Calculated properties

With ωB97M-V/SMD//B3LYP-D4, we obtain for silicon–oxygen bond rupture by the combined action of HF and HCl in water for the Si(CH$_{3}$)(OH)$_{2}$–OSi(OH)$_{3}$ cluster representing a low-k organosilicate (3 additional explicit water molecules, 1 M preassociated etchant, alternative associative pathway, not the lowest path found) (remark: this method missed its lab check) a Gibbs energy barrier at 25 °C (largest rise from the reactants or any minimum reached first) of 53.6 kJ/mol.
Calculations on Mg on Al's site next to Ti on Al's site in wurtzite AlN in P63mc (in its lowest form at each charge) with DD-r2SCAN (remark: not checked against measurements) yield a lowest principal value of the elastic dipole (positive if it expands the crystal) (charge 0) of 6.4 eV, a middle principal value of the elastic dipole (positive if it expands the crystal) (charge 0) of 11.9 eV and a highest principal value of the elastic dipole (positive if it expands the crystal) (charge 0) of 11.9 eV.
Calculations on adsorbed SiICH$_{3}$ on the Mo–Si-terminated t-MoSi$_{2}$(110) surface (t = tetragonal) with rev-vdW-DF2 (remark: some starts fell apart, so it may be short-lived) yield a shortest bond from adsorbate Si to surface Si of 2.34 Å, a shortest bond from adsorbate Si to surface Mo of 2.49 Å, a shortest bond from adsorbate I to surface Mo of 2.91 Å, a C-H bond length within the adsorbate of 1.10 Å, a C-Si bond length within the adsorbate of 1.90 Å and a Si-I bond length within the adsorbate of 2.78 Å.
Calculations on t-Hf$_{0.5}$Zr$_{0.5}$O$_{2}$ (P42/nmc) co-doped on the anion sublattice with 3.12% N and 3.12% F (σ = 0, single SQS configuration, Hf$_{16}$Zr$_{16}$O$_{60}$N$_{2}$F$_{2}$) with r2SCAN+rVV10 (remark: the tetragonal cell is distorted, and is tetragonal only on average) yield an effective coordination number of Hf of 6.5, a mean bond length of Hf of 2.130 Å, an effective coordination number of Zr of 6.6, a mean bond length of Zr of 2.152 Å, an effective coordination number of O of 3.3 and a mean bond length of O of 2.140 Å.